r²SCAN predicts that rhombohedral Mo-Cr compound Mo6Cr7 [No. 166] (remark: without LO-TO splitting) has a highest zone-center phonon frequency of 392 cm⁻¹.
r²SCAN predicts that a neutral As-on-Sb antisite defect (As_Sb) in triclinic In4As3Sb [No. 1] (32-atom supercell, elemental reference states) has a formation energy of -0.3 eV.
sX-LDA predicts that the (001) facet of tetragonal Os-Al compound OsAl2 [No. 139] (8.3 Å thin film) (remark: doubtful) has a work function of 3.2 eV.
HSE predicts that the (11-20) facet of trigonal cesium calcium indium bromide (CsCaInBr6) [No. 149] (7.2 Å thin film) has a mean distance to the nearest neighbour of 2.728 Å, a distance between the film's outermost nuclei of 6.989 Å and a shortest distance between two atoms of 2.503 Å.